Si(NH₂)F₂-NH₂ + HF reaction in water (Si–N bond breaking, silicon nitride cluster model), 3 further explicit waters, etchant at 1 mol/L, associative path
functional: r2SCAN-D4/SMD//B3LYP-D4
remark: this method missed its lab check; ωB97M-V's Si-N barriers are far below those from measured etch rates
ΔG‡(25 °C, largest rise from reactants or any earlier minimum): 54.1 kJ mol⁻¹
lg(k/s⁻¹) per bond from Eyring theory at 25 °C and c(etchant) = 1 mol/L: 3.3

hydrolytic cleavage of the Si–H bond in SiH(SiH₃)₂-H (a cluster representing silicon) in liquid water, no further explicit waters, etchant at 1 mol/L, direct path with no adduct
functional: ωB97M-V/C-PCM//B3LYP-D4
remark: this method missed its lab check
ΔG‡(25 °C, largest rise from reactants or any earlier minimum): 177.8 kJ mol⁻¹
log10 of the reaction rate per bond in 1/s from the Eyring equation for pure water at 25 °C: -18.4

the aqueous cleavage of the Si-O bond of Si(OSiH3)2(SiH3)-OSiH3 (a cluster model of silicon's native oxide) by OH⁻, 3 further explicit waters, etchant at 1 mol/L, associative path
functional: ωB97M-V/SMD//B3LYP-D4
remark: this method missed its lab check
ΔG‡(25 °C, largest rise from reactants or any earlier minimum): 41.4 kJ mol⁻¹
lg(k/s⁻¹) per bond from Eyring theory at 25 °C and c(etchant) = 1 mol/L: 5.5
per-bond log_10(k_TST/L mol⁻¹ s⁻¹) at 25 °C in the dilute limit: 5.5

wet-etch step in which aqueous HF and H₃O⁺ together break the Si-O bond of SiH₃-OSiH₃ (a cluster representing HSQ), 3 further explicit waters, etchant at 1 mol/L, its parts already together, an alternative to the lowest path found, associative path
functional: r2SCAN-D4/SMD//B3LYP-D4
remark: this method missed its lab check; rough, as a constrained structure stands in for a saddle
ΔG‡(25 °C, largest rise from reactants or any earlier minimum): 61.4 kJ mol⁻¹

aqueous-phase reaction of H2O with Ge(GeH₃)₂(OH)-GeH₃ (Ge cluster model) that breaks the Ge-Ge bond, 3 further explicit waters, in pure water, an alternative to the lowest path found, direct path with no adduct
functional: ωB97M-V/C-PCM//B3LYP-D4
remark: this method missed its lab check; the vibrations don't confirm a saddle; ωB97M-V's barriers for Ge and SiGe are far above those from measured etch rates
ΔG‡(25 °C, largest rise from reactants or any earlier minimum): 159.0 kJ mol⁻¹

Si–Si cleavage step in silicon wet etching by aqueous OH⁻ with N(CH₃)₄⁺ (cluster model Si(SiH₃)F₂-SiH₃), 3 further explicit waters, etchant at 1 mol/L, its parts already together, associative path
functional: ωB97M-V/SMD//B3LYP-D4
remark: this method missed its lab check
ΔG‡(25 °C, largest rise from reactants or any earlier minimum): 41.2 kJ mol⁻¹
log10 of the per-bond transition state theory rate in s⁻¹ at 25 °C with 1 M preformed etchant complex: 5.6

the aqueous cleavage of the Sn-O bond of Sn(OH)3-OSn(OH)3 (a cluster model of SnO2) by OH⁻, 4 further explicit waters, etchant at 1 mol/L, hydrolysis
functional: ωB97M-V/SMD//B3LYP-D4
remark: this method missed its lab check; the metal has fewer neighbors than in many solids, so may react far more easily than its film; the metal may hold too few waters; ωB97M-V's barriers on metals are below measured ones; forms with a further bridge, which can be much lower, were left out
ΔG‡(25 °C, largest rise from reactants or any earlier minimum): 44.0 kJ mol⁻¹
lg(k/s⁻¹) per bond from Eyring theory at 25 °C and c(etchant) = 1 mol/L: 5.1

aqueous cleavage of the Si-O bond of SiH(OSiH3)2-OSiH3 (a cluster model of hydrogen silsesquioxane) by water (helped by H3PO4), 3 further explicit waters, etchant at 1 mol/L, associative path
functional: r2SCAN-D4/SMD//B3LYP-D4
remark: this method missed its lab check
ΔG‡(25 °C, largest rise from reactants or any earlier minimum): 69.3 kJ mol⁻¹
lg(k/s⁻¹) per bond from Eyring theory at 25 °C and c(etchant) = 1 mol/L: 0.7

Al–O bond cleavage in the aluminum silicate cluster model [Al(OH)₃–OSi(OH)₃]⁻ by aqueous HCl, 3 further explicit waters, etchant at 1 mol/L, its parts already together, a path on which the metal first binds the new group
functional: LC-ωPBE-D3(BJ)/SMD//B3LYP-D4
remark: this method missed its lab check; the metal has fewer neighbors than in many solids, so may react far more easily than its film; the metal may hold too few waters; ωB97M-V's barriers on metals are below measured ones; forms with a further bridge, which can be much lower, were left out
ΔG‡(25 °C, largest rise from reactants or any earlier minimum): 50.4 kJ mol⁻¹
log10 of the per-bond transition state theory rate in s⁻¹ at 25 °C with 1 M preformed etchant complex: 4.0

aqueous-phase scission of the silicon–nitrogen bond in Si(CH₃)(OH)₂-NHSiH₃ (a molecular model for SiCN) by the OH⁻ ion, 3 further explicit waters, etchant at 1 mol/L, an alternative to the lowest path found, associative path
functional: ωB97M-V/SMD//B3LYP-D4
remark: this method missed its lab check; ωB97M-V's Si-N barriers are far below those from measured etch rates
ΔG‡(25 °C, largest rise from reactants or any earlier minimum): 69.1 kJ mol⁻¹

the aqueous cleavage of the Ga-As bond of GaCl2(H2O)-AsH2 (a cluster model of GaAs) by OH⁻, 3 further explicit waters, etchant at 1 mol/L, hydrolysis
functional: PBE0-D3(BJ)/SMD//B3LYP-D4
remark: this method missed its lab check; the metal has fewer neighbors than in many solids, so may react far more easily than its film; the metal may hold too few waters; ωB97M-V's barriers on metals are below measured ones
ΔG‡(25 °C, largest rise from reactants or any earlier minimum): 110.4 kJ mol⁻¹
lg(k/s⁻¹) per bond from Eyring theory at 25 °C and c(etchant) = 1 mol/L: -6.6

the aqueous cleavage of the Si-O bond of SiF3-OSi(OH)2F (a cluster model of SiO2) by water (helped by H3PO4), 3 further explicit waters, etchant at 1 mol/L, an alternative to the lowest path found, associative path
functional: ωB97M-V/SMD//B3LYP-D4
remark: this method missed its lab check; rough, as a constrained structure stands in for a saddle
ΔG‡(25 °C, largest rise from reactants or any earlier minimum): 39.0 kJ mol⁻¹